First-principles data

CaCH2O3Cl in C2/m, +1% biaxial strain in the (001) plane
functional: GGA-PBEsol
longest center-to-vertex distance in the O coordination polyhedron: 1.266 Å
(001) out-of-plane strain: -0.768 %

WGe2SiO8 in Immm, (001)-plane biaxial strain: -1.2%
functional: GGA-PBE
longest center-to-vertex distance in the O coordination polyhedron: 2.011 Å
(001) out-of-plane strain: 0.402 %

BaSrCuO3 in Imm2
functional: GGA-PBE
longest center-to-vertex distance in the O coordination polyhedron: 2.050 Å

TaNbO5 in Pmn21, +3% uniaxial strain along [001]
functional: GGA-PBE
longest center-to-vertex distance in the O coordination polyhedron: 2.331 Å
mean lateral strain ε_lat: -0.991 %

monoclinic titanium(II) oxide, (001)-plane biaxial strain: -1%
functional: GGA-PBE
longest center-to-vertex distance in the O coordination polyhedron: 2.151 Å
(001) out-of-plane strain: 0.761 %

ditantalum pentoxide in Cmmm, +0.8% uniaxial strain parallel to [010]
functional: GGA-PBEsol
longest center-to-vertex distance in the O coordination polyhedron: 2.209 Å
mean lateral strain ε_lat: -0.228 %

ScPb2NbO6 in Pmm2, +0.5% uniaxial strain parallel to [010]
functional: r²SCAN
longest center-to-vertex distance in the O coordination polyhedron: 2.269 Å
mean lateral strain ε_lat: -0.178 %

Sr2LaNbO6 in Pmm2, (001)-plane biaxial strain: -3%
functional: GGA-PBEsol
longest center-to-vertex distance in the O coordination polyhedron: 2.345 Å
(001) out-of-plane strain: 3.450 %

TiSi2O6 in C222, (100)-plane biaxial strain: -1.2%
functional: LDA
longest center-to-vertex distance in the O coordination polyhedron: 1.784 Å
(100) out-of-plane strain: 1.225 %

Ti2HfO5 in Cm, +2.4% biaxial strain in the (001) plane
functional: GGA-PBEsol
longest center-to-vertex distance in the O coordination polyhedron: 2.222 Å
(001) out-of-plane strain: -1.905 %

perovskite lanthanum indium oxide, +0.75% uniaxial strain parallel to [010]
functional: GGA-PBE
longest center-to-vertex distance in the O coordination polyhedron: 2.495 Å
mean lateral strain ε_lat: -0.228 %

FePO4 in Cmcm, -1% biaxial strain in the (001) plane
functional: GGA-PBE
longest center-to-vertex distance in the O coordination polyhedron: 1.568 Å
(001) out-of-plane strain: 0.817 %

HfZr2SiO8 in C2/m, -3% uniaxial strain parallel to [100]
functional: GGA-PBEsol
longest center-to-vertex distance in the O coordination polyhedron: 2.113 Å
mean lateral strain ε_lat: 1.009 %

zinc metasilicate in Ibam, -0.5% uniaxial strain parallel to [010]
functional: GGA-PBEsol
longest center-to-vertex distance in the O coordination polyhedron: 1.633 Å
mean lateral strain ε_lat: 0.216 %

orthorhombic lanthanum titanium trioxide in Pnma, (001)-plane biaxial strain: -0.75%
functional: GGA-PBEsol
longest center-to-vertex distance in the O coordination polyhedron: 2.002 Å
(001) out-of-plane strain: 0.815 %

fergusonite lanthanum orthoniobate, (001)-plane biaxial strain: +1.5%
functional: GGA-PBEsol
longest center-to-vertex distance in the O coordination polyhedron: 1.909 Å
(001) out-of-plane strain: -1.349 %

ordered Ge0.75Si0.25O2 in C2, +3% uniaxial strain parallel to [100]
functional: GGA-PBE
longest center-to-vertex distance in the O coordination polyhedron: 1.770 Å
mean lateral strain ε_lat: -0.619 %

CaGe2O5 in P-1, +1.5% uniaxial strain parallel to [010]
functional: GGA-PBE
longest center-to-vertex distance in the O coordination polyhedron: 1.991 Å
mean lateral strain ε_lat: -0.636 %

GaAlO3 in P21, -0.75% uniaxial strain parallel to [100]
functional: GGA-PBEsol
longest center-to-vertex distance in the O coordination polyhedron: 1.896 Å
mean lateral strain ε_lat: 0.137 %

ordered Hf0.25Zr0.75O2 in Amm2, (010)-plane biaxial strain: -1%
functional: r²SCAN
longest center-to-vertex distance in the O coordination polyhedron: 2.602 Å
(010) out-of-plane strain: 0.792 %

Na2PtO3 in Fddd, (001)-plane biaxial strain: -1%
functional: GGA-PBE
longest center-to-vertex distance in the O coordination polyhedron: 2.410 Å
(001) out-of-plane strain: 0.633 %

Ba3B6Ge2O16 in P-1, -2% biaxial strain in the (001) plane
functional: GGA-PBEsol
longest center-to-vertex distance in the O coordination polyhedron: 1.503 Å
(001) out-of-plane strain: 1.103 %

In2GaAlO6 in Cm, -0.8% uniaxial strain along [010]
functional: GGA-PBE
longest center-to-vertex distance in the O coordination polyhedron: 2.199 Å
mean lateral strain ε_lat: 0.218 %

SnHfSiO6 in P2, -1.5% uniaxial strain parallel to [010]
functional: LDA
longest center-to-vertex distance in the O coordination polyhedron: 1.917 Å
mean lateral strain ε_lat: 0.682 %